Computed values

Q: What does rev-vdW-DF2 give for TiBr₃* → TiBr₂* + Br* on N/Ti-terminated TiN(100)?
A: The r(Ti···Br) of the scissile bond in the transition structure is 3.76 Å, the imaginary frequency of the transition state (magnitude, rigid slab) is 48 1/cm, the total net Bader charge of the adsorbed species in the TS geometry is -0.60 e and the change in forward activation energy on including zero-point energy is -0.01 eV.